DFT results

asymmetric 43.2° grain boundary (5 -8 4)/(-10 -2 1) (Σ35) in CsCl-type NiAl; PBEsol + Landauer transport (remark: the same calculation in r2SCAN missed its lab check on pure metals' clean boundaries; may depend on the cell's size; a form of nearly equal energy has another resistance; may not be converged); specific resistance 0.658 fΩ m²; average electron reflection coefficient, incident from the (5 8̄ 4) grain 42.2 %; average electron reflection coefficient, incident from the (1̄0 2̄ 1) grain 38.4 %; areal Landauer conductance 0.6122 ×10¹⁵ S/m²
otherwise H-saturated Si(001)(2×1), reaction SiHCl3(g) → SiHCl2* + Cl* (dissociative adsorption; SiHCl2 goes to the Ge atom and Cl to the Si atom) at the two atoms of one dimer (bare Si and bare Ge), 2.36 nm² cell; r²SCAN+rVV10; length of the newly formed Si-Ge bond in the product 2.38 angstrom; length of the newly formed Cl-Si bond in the product 2.08 angstrom
amorphous InGaZnO4 of low density (5.24 g/cm³), O atom (bonded to 1 In and 2 Ga at 1.83 to 2.26 Å), defect-free, quenched sample 6; LAK on r²SCAN geometries (remark: such values missed their lab check; a learned potential made the glass); electric quadrupole coupling constant C_Q of the O-17 nucleus 4.88 MHz
TiSi2 (Fddd), Ga migration by the interstitial mechanism, axes a < b < c; RPBE on r²SCAN geometries (remark: not checked against measurements); energy barrier for migration parallel to [100] 0.43 eV; migration barrier in all three dimensions 0.55 eV; solution energy at the highest saddle point, relative to bulk Ga 3.19 eV; relative energy of the true interstitial configuration, referenced to the most stable configuration with the atom on a host site 0.25 eV; E_m for the direct interstitial mechanism, solute never residing on a host site 0.30 eV
transition state for O penetration into the Al-terminated Al₃Ti(110) surface, the most weakly bound atom of an adsorbed layer of 5.7 O atoms/nm² (4 per cell), with the others left on the surface, between its most stable site on the surface and that up to 2.15 Å deep; rev-vdW-DF2 (remark: the saddle leads to a state with another adatom moved); O vibrational frequency (lower of two transverse modes, frozen lattice) 376 cm-1; O local vibrational mode (LVM) frequency, higher of two normal to the migration path, host frozen 595 cm-1
gas-phase reaction IrCl(CO)2 + H2 → IrH(CO)2 + HCl; ωB97M-V//PBE0-D3(BJ) (remark: not checked against measurements); enthalpy change of the reaction at 298 K 101.0 kJ/mol; G(products) − G(reactants) at 298 K and 1 bar 91 kJ/mol; G(products) − G(reactants) at 500 K and 1 bar 84 kJ/mol; G(products) − G(reactants) at 700 K and 1 bar 77 kJ/mol
the gas-phase dissociative electron attachment e⁻ + WF2(OH) → WF(OH)⁻ + F; B2GP-PLYP-D3(BJ)//ωB97X-D3(BJ) (remark: not checked against measurements; a ground state's spin is unsure); 0 K thermochemical threshold energy 4.57 eV
cubic tantalum (Im3̄m), freestanding 1.17 nm (110) film, 5 atomic layers, with 6.5 N atoms/nm² adsorbed in an ordered layer on the top face, 300 K, current along [001]; RPBE on rescaled r²SCAN geometries (remark: not checked against measurements); ballistic-limit G/W 20.3 G₀/nm; conductance per unit cross-section in the ballistic limit 1.34 ×10¹⁵ S/m²; area-normalized ballistic conductance relative to bulk 0.767; conductivity ratio σ/σ_bulk assuming equal, constant relaxation times 0.607; ballistic conductance normalised by that of the bare film for the same transport direction 0.874
α-titanium tribromide; rev-vdW-DF2 (remark: not checked against measurements; has imaginary modes; open d shells are described poorly without a U); harmonic formation enthalpy at 298 K relative to solid Ti and gaseous Br₂ at 1 bar -1.462 eV atom⁻¹
freestanding (112)-oriented tetragonal HfO₂ (P42/nmc) thin film with a thickness of 8 cation layers, indexed on a 3.6 × 3.6 × 5.2 Å cell, with 3 HF taken up on each face per 36 Å² cell; PBEsol on r²SCAN+rVV10 geometries (remark: not checked against measurements; it may have no barrier to the lower form; only metastable); surface formation energy (mean of both faces, relative to the crystal and free HF at 0 K) -0.96 J/m^2; formation energy relative to monoclinic P21/c bulk and gas-phase HF at 0 K -136.8 meV per cation; binding energy per adsorbed HF relative to the pristine film (negative for favorable binding) -2.013 eV
lone strontium atom on a free-standing one-layer h-BN membrane with a 21.8° pentagon/heptagon tilt grain boundary of the B-B bonded type; r²SCAN+rVV10 (remark: not checked against measurements; assumes that the spin changes freely); out-of-plane diffusion barrier across the sheet from the top side, from the landing site 6.65 eV; penetration barrier from below, relative to the landing site 6.67 eV
amorphous Si3N4 with 4.3 NH2 and 4.3 NH per nm², RuO4 adsorbed on a full inhibitor layer of butyltrihydroxysilane (bound by Si(nBu)(OH)3 + NH2* → SiC4H11O3* + NH3; 3.4 per nm²), 1.16 nm² cell; transition-state theory on r²SCAN+rVV10 (remark: not checked against measurements; one patch of a glass that a learned potential made; the slab has a lower form; with estimated vibrations); Arrhenius activation energy of molecular desorption at 250 °C 0.33 eV; log10 of the prefactor of molecular desorption in s⁻¹ at 250 °C 15.4; log10 of the first-order rate constant for molecular desorption in s⁻¹ at 150 °C 11.5; log10 of the first-order rate constant for molecular desorption in s⁻¹ at 250 °C 12.2; log10 of the first-order rate constant for molecular desorption in s⁻¹ at 350 °C 12.7
gas-phase dissociative electron attachment e⁻ + RuCpMe(CO)2 → RuCp(CO)2 + CH3⁻; B2GP-PLYP-D3(BJ)//ωB97X-D3(BJ) (remark: not checked against measurements); 0 K thermochemical threshold energy 2.47 eV
homogeneous gas reaction in which TiBr₄ and Al(C₂H₅)₃ swap ligands to yield Ti(C₂H₅)Br₃ and Al(C₂H₅)₂Br; ωB97X-D3(BJ); TS entropy at 298 K and 1 bar relative to separated reactants (singlet pathway, step 2 of 2) -186.6 J/(mol K); ΔZPVE (TS minus isolated reactants, singlet PES, step 2 of 2) 5.2 kJ/mol
amorphous In2O3, O atom (bonded to 4 In at 2.06 to 2.57 Å), defect-free, quenched sample 3; HSE06 on r²SCAN geometries (remark: such values missed their lab check; a learned potential made the glass); electric quadrupole coupling constant C_Q of the O-17 nucleus 3.55 MHz
diamond cubic Si (Fd-3m), Al on Si's site next to N on Si's site, charge -1, spin 1/2, about Cs symmetry, nucleus: Si with 4 Si at 2.35 to 2.36 Å, 5.84 Å from the atom with the most spin, mean of 2 alike; HSE06 (remark: the isotropic part lacks core polarization); isotropic HFCC of ²⁹Si -19.7 MHz; ²⁹Si anisotropic hyperfine parameter b (with A∥ = a + 2b) -1.96 MHz
the gas-phase dissociation Mo(CO)3 → Mo(CO)2 + CO; PBE0-D3(BJ)//ωB97X-D3(BJ) (remark: not checked against measurements; a ground state's spin is unsure); bond dissociation energy at 0 K 2.70 eV
first transition state in the aqueous cleavage of the Si-C bond of SiF3-CH3 (a cluster model of a low-k organosilicate) by OH⁻, 1 further explicit water, etchant at 1 mol/L, associative path; at this point: Si-O forms and H transfer; B3LYP-D4/C-PCM; Si-C bond distance (bond to the leaving group) 1.818 angstrom; imaginary frequency magnitude 51 cm-1; forming Si–O bond distance 3.031 angstrom; attack angle relative to the bond to the leaving group 80 °
gas-phase DI channel e⁻ + Ru(O)H → 2e⁻ + RuH⁺ + O; r²SCAN-D4//ωB97X-D3(BJ) (remark: not checked against measurements; a ground state's spin is unsure); 0 K thermochemical threshold energy 13.68 eV
an isolated pair of neutral Ar and Cs atoms, lowest electronic state found, head-on collision, by centre-of-mass energy; scalar-relativistic MP2 (remark: not checked against measurements); closest-approach distance at 1 eV 2.642 angstrom; closest-approach distance at 3 eV 2.313 angstrom; closest-approach distance at 10 eV 1.933 angstrom; closest-approach distance at 30 eV 1.569 angstrom; closest-approach distance at 100 eV 1.190 angstrom; closest-approach distance at 300 eV 0.877 angstrom
EtOH adsorbed on bare Cu(100), coverage 0.99 per nm², intact; r²SCAN+rVV10; surface distortion energy 0.04 eV; E_def(adsorbate) 0.02 eV; adsorbate-surface interaction energy E_int at the adsorbed geometry -0.79 eV; ΔE_c,nl on adsorption (nonlocal dispersion term) -0.27 eV
tetragonal (P42/nmc) Hf0.5Zr0.5O2 with Si on 6.25% of the cation sites, clamped to the polar phase's (111) plane at -3% biaxial strain, in its own lowest orientation, one quasi-random Hf15Zr15Si2O64 cell; LDA (remark: not checked against measurements; the tetragonal cell is distorted, and is tetragonal only on average); one third of the trace of the optical dielectric tensor 5.16
elementary step cyclo[CCH(O)CH₂CHCHCH]* → cyclo[CCH(O)CHCHCHCH]* + H* on the Ru(101̄1) surface; RPBE//rev-vdW-DF2 (remark: not checked against measurements); Δ_rE for separately adsorbed species -0.36 eV
adsorbate-free Ir(111), F atom (bonded to Ir of the surface; one of 2 alike) of reacted XeF2 (split into Xe (on Ir) and 2 × F (on Ir)), coverage 0.98 per nm²; r²SCAN on r²SCAN+rVV10 geometries (remark: other products may be lower); Q_Bader of F (ground state) -0.58 e; final-state Bader charge of F, including the core-hole charge 0.00 e; increase in the adsorbate's Bader electron population with the core hole (an overestimate of the charge transfer) 0.48
amorphous Ga-Zn oxide (Ga:Zn = 1:5), O atom (neighbours Zn at 1.92 Å (which has 3 O), Zn at 1.94 Å (4 O), Zn at 1.97 Å (4 O), Zn at 2.04 Å (5 O); 2.49 Å from the defect) at interstitial H (charge 0; as H on metal; nearest metals Zn at 1.8 Å, Zn at 1.8 Å, Zn at 2.6 Å, Zn at 2.7 Å and Zn at 3.1 Å); LAK on r²SCAN geometries (remark: a learned potential made the glass; the structure isn't a minimum in HSE06; this form is never the stable one in HSE06); one-third of the trace of the ¹⁷O hyperfine tensor -21.3 MHz; smallest-magnitude principal value of the ¹⁷O hyperfine tensor 3.4 MHz; principal ¹⁷O hyperfine coupling constant of intermediate magnitude 3.7 MHz; largest-magnitude principal value of the ¹⁷O hyperfine tensor -71.0 MHz
reaction Ru(EtCp)2(g) → Ru(s) + 19/2 C(s) + 9/2 CH4(g); r²SCAN+rVV10//rev-vdW-DF2 (remark: this method missed its lab check, putting depositions too far uphill); ΔE_rxn (electronic) -4.83 eV; free energy change of the reaction at 200 °C, 1 bar of each gas -7.13 eV; free energy change of the reaction at 300 °C, 1 bar of each gas -7.55 eV; free energy change of the reaction at 400 °C, 1 bar of each gas -7.95 eV
substrate-free ZrO₂ film with a thickness of 8 cation layers, cut parallel to the (101) plane of the polar Pca21 crystal, polar axis c, with 3 × (O replaced by NH) on each face per 37 Å² cell, faces named by its polarization as cut; HSE06 on r²SCAN+rVV10 geometries (remark: not checked against measurements; the film left that phase as it relaxed, and what it became depends on the search; sensitive to the arrangement of H; the k-mesh can miss a band edge); ionization energy at the positive polar face 5.15 eV; ionization potential of the negatively polarized surface 5.15 eV; electron affinity (EA) on the face with positive polarisation charge 0.92 eV; electron affinity (negative polarization face) 0.92 eV; calculated E_g (counting any surface states) 4.23 eV
aqueous SiHF₂-GeH₃ + HF reaction (Si–Ge cleavage, SiGe cluster model), 3 further explicit waters, etchant at 1 mol/L, associative path; ωB97M-V/C-PCM//B3LYP-D4 (remark: this method missed its lab check); Gibbs free energy of the reactant complex relative to the separated reactants at 25 °C 31.2 kJ/mol; relative free energy ΔG of the adduct IM1 at 25 °C (separated reactants taken as zero) 30.0 kJ/mol; Gibbs free energy of TS2 (Si–Ge bond cleavage) relative to the separated reactants at 25 °C 75.8 kJ/mol; second-intermediate free energy referenced to the free reactants (bond broken, entering group bonded to the centre, 25 °C) 50.8 kJ/mol; G(TS3, 2 H transfers) − ΣG(isolated reactants) at 25 °C 61.3 kJ/mol; product-complex free energy at 25 °C, referenced to the free reactants -70.5 kJ/mol
perovskite SrTiO3 with 1 Y for Ti and 1 interstitial H in 4 formula units, lowest arrangement found, stress-free, space group P1, pseudocubic axes a ≤ b ≤ c; r²SCAN+rVV10 (remark: not checked against measurements; the cell is polar, so this may be a frozen ferroelectric's response; omits the quantum motion that keeps real SrTiO3 non-polar; includes local shifts around the defects); polarization P from ionic displacements and formal charges 15.4 μC/cm2
amorphous SiO₂ surface with an OH density of 4.1 nm⁻², tricarbonyl(2,3-dimethylbutadiene)ruthenium adsorbed on a full inhibitor layer of butylphosphonic acid (bound by BuPO3H2 + OH* → PC4H10O3* + H2O; 3.4 per nm²), less one molecule per cell,, 1.45 nm² cell; r²SCAN+rVV10 (remark: one patch of a glass that a learned potential made; the slab has a lower form); nearest-neighbor distance from the molecule's H to inhibitor O 2.42 angstrom; Ru height of the precursor above the pristine layer's top heavy atom -1.8 angstrom; adsorbate net charge from Bader analysis -0.01 e
W single atom + V_S(top) + V_S(bottom), nearest pair, in free-standing 1T-PtS₂ monolayer; r²SCAN+rVV10 (remark: this method missed its lab check; the empty opening is metastable; a lower state that displaces an atom of the sheet isn't counted); binding energy at the most stable site, relative to the free atom (positive = bound) 6.47 eV; relative energy of the deepest site (zero: W atom in its bulk) 1.89 eV
CH₂OH* → CHOH* + H* on Rh(111); r²SCAN+rVV10//rev-vdW-DF2 (remark: not checked against measurements; the slab's lower magnetic state isn't used); Δ_rE for separately adsorbed species -0.23 eV